r2SCAN ΔSCF predicts that a hydroxyl's O at an O vacancy holding two H (charge +2) in amorphous gallium-zinc oxide (1:1 Ga:Zn) (remark: a learned potential made the glass; without the cell's charged background, about 0.2 eV higher per unit of positive charge; some sites include a lasting rearrangement of the glass) has a mean shift in O 1s core-electron binding energy (ΔCEBE) across 8 sites, measured from the oxygen average in the defect-free film of 1.54 eV, a ΔBE(O 1s) relative to the O mean in the defect-free film (min of 8 sites) of 1.24 eV, a maximum ΔEB(O 1s) over 8 sites, referenced to the mean for O in the defect-free film of 1.94 eV, an average O 1s chemical shift for oxygen bonded to 2 Ga (3 sites, relative to the mean oxygen binding energy in the defect-free film) of 1.76 eV and an average O 1s chemical shift for oxygen bonded to 3 Zn (3 sites, relative to the mean oxygen binding energy in the defect-free film) of 1.41 eV. r2SCAN ΔSCF predicts that an O atom (neighbours Ga at 1.84 Å (which has 4 O), Ga at 1.88 Å (4 O), In at 2.15 Å (4 O); 3.6 Å from the defect) at an O vacancy holding one H (charge -1; as H on metal; the missing O was bonded to 1 In and 2 Ga; nearest metals Ga at 1.4 Å, Ga at 1.6 Å, In at 2.4 Å, Ga at 2.8 Å and Ga at 3.4 Å) in amorphous indium-gallium oxide (1:5 In:Ga) (remark: not checked against measurements; a learned potential made the glass; metals trap two of the electrons, and in HSE06 such forms are almost never as stable as charge +1; without the cell's charged background, about 0.2 eV higher per unit of positive charge) has an O 1s core-level binding energy shift relative to the O average in the defect-free film of 0.13 eV. PBEsol ΔSCF on HSE06 geometries gives an O atom (bonded to 3 Al at 1.79 to 1.89 Å; 2.8 Å from the defect's centre; 2.6 Å into the amorphous Al2O3 from the interface) at an O vacancy (charge 0; 0.8 Å into the amorphous Al2O3 from the interface) in a stack of Al2O3 on cation-terminated In0.5Ga0.5As(001) (remark: atoms' shifts narrowly missed their lab check; one small model of the interface; the alloy is an ordered stand-in; atoms move off their sites) an O 1s CLS vs. the same atom with the defect absent of 0.12 eV, an initial-state component of the O 1s CLS vs. the same atom in the defect-free cell of 0.33 eV and a final-state relaxation contribution to the O 1s BE shift vs. the same atom with no defect of -0.21 eV. r2SCAN ΔSCF on HSE06 geometries predicts that an O atom (bonded to 1 Al at 1.82 Å, 1 Ga at 1.89 Å and 1 In at 2.08 Å; bonded to the added Al; 3.3 Å into the amorphous InGaZn4O7 from the interface) at Al on Zn's site with added H (charge +2; 3.6 Å into the amorphous InGaZn4O7 from the interface) in a stack of amorphous HfO2 on amorphous InGaZn4O7 (remark: atoms' shifts narrowly missed their lab check; one small model of the interface) has an O 1s CLS vs. the same atom with the defect absent of 1.25 eV. r2SCAN ΔSCF gives an O atom (neighbours Ga at 1.97 Å (which has 5 O), In at 2.13 Å (6 O), In at 2.13 Å (6 O), In at 2.60 Å (5 O); 2.71 Å from the defect) at an O vacancy holding two H (charge 0; as two H on metals; the missing O was bonded to 4 In; nearest metals In at 2.1 Å, In at 2.2 Å, In at 2.4 Å, In at 2.6 Å and In at 3.8 Å) in a-InGaZnO (In:Ga:Zn = 3:1:1) (remark: not checked against measurements; a learned potential made the glass; the structure isn't a minimum in HSE06) an O 1s core-level binding energy shift relative to the O average in the defect-free film of -0.41 eV. r2SCAN ΔSCF on r2SCAN+rVV10 geometries predicts that an O atom (bonded to C and Si, and to Ti of the surface; O-C 1.42 Å, O-Si 1.71 Å, O-surface Ti 2.27 Å) of intact adsorbed Si(nPr)(OMe)3 on bare TiN(100) surface (surface coverage 0.56 nm⁻²) (remark: not checked against measurements; the hole is probably overscreened in this small cell) has a core-level O 1s binding-energy shift (relative to O bonded to C and Si in gaseous Si(nPr)(OMe)3, after adding the adsorbate-free surface's work function) of -1.46 eV and a final-state (screening) part of the O 1s shift (relative to O bonded to C and Si in gaseous Si(nPr)(OMe)3, after adding the adsorbate-free surface's work function) of -2.18 eV. HSE06 ΔSCF predicts that an O atom (bonded to 3 Hf at 2.04 to 2.16 Å; 6.0 Å into the amorphous HfO2 from the interface) in a stack of amorphous In3GaZn2O8 with an amorphous HfO2 overlayer (remark: atoms' shifts narrowly missed their lab check; one small model of the interface) has a ΔBE(O 1s) vs. the amorphous HfO2 interior mean of -0.37 eV. PBEsol ΔSCF on HSE06 geometries gives an O atom (bonded to 1 H at 0.96 Å, 2 Hf at 2.21 to 2.37 Å and 1 Zr at 2.29 Å; bonded to the added H; 4.5 Å into the orthorhombic Hf0.5Zr0.5O2 from the interface) at interstitial H (charge +1; 3.9 Å into the orthorhombic Hf0.5Zr0.5O2 from the interface) in a stack of o-Hf0.5Zr0.5O2(100) on a-SiO2 (remark: atoms' shifts narrowly missed their lab check; one small model of the interface; the alloy is an ordered stand-in) an O 1s CLS vs. the same atom with the defect absent of 2.37 eV, an initial-state component of the O 1s CLS vs. the same atom in the defect-free cell of 1.64 eV and a final-state relaxation contribution to the O 1s BE shift vs. the same atom with no defect of 0.73 eV. LAK ΔSCF on r2SCAN geometries gives an O atom (neighbours Ga at 1.85 Å (which has 4 O), Ga at 1.91 Å (4 O), Ga at 2.05 Å (4 O); 2.38 Å from the defect) at an O vacancy holding two H (charge 0; as two H on metals; the missing O was bonded to 3 Ga and 1 Zn; nearest metals Ga at 1.7 Å, Ga at 2.0 Å, Ga at 2.4 Å, Zn at 2.7 Å and Ga at 3.5 Å) in a-InGaZnO (In:Ga:Zn = 1:4:1) (remark: not checked against measurements; a learned potential made the glass) an O 1s core-level binding energy shift relative to the O average in the defect-free film of 0.59 eV. HSE06 ΔSCF gives an O atom (bonded to 2 Hf at 1.92 to 2.39 Å and 1 Y at 2.23 Å; bonded to the added Y; 0.8 Å into the monoclinic HfO2 from the interface) at Y on Hf's site (charge -1; 0.9 Å into the monoclinic HfO2 from the interface) in a stack of m-HfO2(001) on a-SiO2 (remark: atoms' shifts narrowly missed their lab check; one small model of the interface) an O 1s core-level shift relative to the mean binding energy inside the defect-free monoclinic HfO2 of -0.96 eV. LAK ΔSCF on r2SCAN geometries gives a hydroxyl's O at an O vacancy holding two H (charge +2) in a-InGaZnO (In:Ga:Zn = 5:1:6) (remark: a learned potential made the glass; without the cell's charged background, about 0.2 eV higher per unit of positive charge; some sites include a lasting rearrangement of the glass) a mean shift in O 1s core-electron binding energy (ΔCEBE) across 7 sites, measured from the oxygen average in the defect-free film of 1.46 eV, a ΔBE(O 1s) relative to the O mean in the defect-free film (min of 7 sites) of 1.00 eV and a maximum ΔEB(O 1s) over 7 sites, referenced to the mean for O in the defect-free film of 1.86 eV. r2SCAN ΔSCF gives an O atom (neighbours Ga at 1.81 Å (which has 4 O), Zn at 1.87 Å (4 O), Zn at 1.91 Å (4 O); 3.98 Å from the defect) at an O vacancy holding one H (charge +1; as H on metal; the missing O was bonded to 4 Zn; nearest metals Zn at 1.6 Å, Zn at 2.0 Å, Zn at 2.1 Å, Zn at 2.9 Å and Zn at 3.5 Å) in amorphous gallium-zinc oxide (1:5 Ga:Zn) (remark: not checked against measurements; a learned potential made the glass; without the cell's charged background, about 0.2 eV higher per unit of positive charge) an O 1s core-level binding energy shift relative to the O average in the defect-free film of -0.06 eV. r2SCAN ΔSCF on r2SCAN+rVV10 geometries gives an O atom (in HO2; bonded to O, and to Si of the surface) of the adsorbed product of the step NH2* + H2O2 → OOH* + NH3 on non-crystalline Si2N2O with 1.7 NH2, 3.4 OH and 3.4 NH terminations per nm² (surface coverage 0.85 nm⁻²) (remark: not checked against measurements; one small patch, and a learned potential made the glass; the surface is metastable, as it has a lower form; the product may have lower forms; less sure, as electrons probably drifted into a level that the hole pulls down) an O 1s XPS chemical shift vs. O bonded to both H and O in the free H2O2 molecule of -2.56 eV and a screening part of the O 1s BE shift vs. the O with H and O neighbors in gaseous H2O2 of -2.15 eV. r2SCAN ΔSCF on HSE06 geometries predicts that an O atom (bonded to 1 H at 0.99 Å, 1 Zn at 2.00 Å and 2 In at 2.17 to 2.18 Å; bonded to the added H; 7.3 Å into the amorphous In3GaZn2O8 from the interface) at interstitial H (charge +1; 6.8 Å into the amorphous In3GaZn2O8 from the interface) in a stack of amorphous In3GaZn2O8 with an amorphous Al2O3 overlayer (remark: atoms' shifts narrowly missed their lab check; one small model of the interface) has an O 1s CLS vs. the same atom with the defect absent of 2.51 eV. LAK ΔSCF on r2SCAN geometries predicts that an O atom (of a hydroxyl; neighbours Zn at 1.95 Å (which has 4 O), Zn at 1.99 Å (4 O), Zn at 2.10 Å (4 O); H at 1.023 and 2.28 Å; 1.02 Å from the defect) at two interstitial H from a split H2 (charge 0; as one H on metal and a hydroxyl; the metals nearest to either H are In at 1.9 Å, Zn at 2.4 Å, Zn at 2.4 Å, Zn at 2.5 Å and Zn at 2.5 Å) in a-InGaZnO (In:Ga:Zn = 2:1:2) (remark: a learned potential made the glass) has an O 1s core-level binding energy shift relative to the O average in the defect-free film of 1.44 eV. PBEsol ΔSCF on HSE06 geometries predicts that an O atom (bonded to 3 Zr at 2.07 to 2.24 Å; 2.3 Å from the defect's centre; 4.7 Å into the amorphous ZrO2 from the other interface) at an O vacancy (charge +2; 5.5 Å into the amorphous ZrO2 from the interface) in a stack of amorphous Al2O3 with an amorphous ZrO2 overlayer (remark: atoms' shifts narrowly missed their lab check; one small model of the interface; includes a wider rearrangement of the stack) has an O 1s binding energy shift relative to the average inside the defect-free amorphous ZrO2 of 0.36 eV, an initial-state contribution to the O 1s core-level shift relative to the mean line position inside defect-free amorphous ZrO2 of 0.40 eV and a final-state contribution to the O 1s core-level shift relative to the mean line inside defect-free amorphous ZrO2 of -0.04 eV.